Compound & Space group & System & Functional & Remark & Result \\
\hline
the reaction C2H2* → 2 CH* on Rh(111) precovered with 4.0 N per nm² & - & 1.01 nm² cell & optB88-vdW//rev-vdW-DF2 & the same calculation in rev-vdW-DF2 missed its lab check on clean surfaces' barriers; the saddle has no imaginary mode on a rigid slab; DFT didn't follow the whole path & reaction barrier measured from the adsorbed reactant 0.75 eV; E$_a$ of the reverse step, with the products adsorbed apart as the reference 0.83 eV \\
NiSi2 & Fm-3m & randomly placed C atoms on Si sites, 5.8 per 100 lattice sites, or 9% of the Si sites, atoms at rest, averaged over directions & r2SCAN + Kubo-Greenwood on PBEsol geometries & not checked against measurements; over 15% unsure, as the sampled cells differ; many defects may have changed form on relaxing & ρ$_{res}$ 98.3 μΩ cm; residual electrical resistivity normalized by defect concentration 17 μΩ cm per % of sites \\
Si & - & complex formed by interstitial H and the vacancy, charge 0, spin 1/2, about Cs symmetry, nucleus: Si with 4 Si at 2.35 to 2.36 Å, 3.81 Å from the atom with the most spin, mean of 2 alike & HSE06 & the isotropic part lacks core polarization & A$_{iso}$(²⁹Si) -29.3 MHz; anisotropic ²⁹Si hyperfine constant b (A∥ = a + 2b) -4.81 MHz \\
c-BN & - & V$_{\mathrm{B}}$-mediated Si$_{\mathrm{B}}$ diffusion, path: the lowest for long-range travel, charge -2 & PBEsol & not checked against measurements & lowest principal value of the migration dipole tensor, P$_{saddle}$ − ⟨P$_{ground}$⟩ with the ground state averaged over its orientations (positive when it dilates the lattice) -4.9 eV; middle eigenvalue of ΔP = P$_{saddle}$ − ⟨P$_{ground}$ state⟩, with ⟨ ⟩ the average over orientations (positive for lattice expansion) -3.5 eV; largest principal value of the saddle-point elastic dipole tensor relative to the orientationally averaged ground-state dipole tensor (positive for lattice expansion) 13.7 eV \\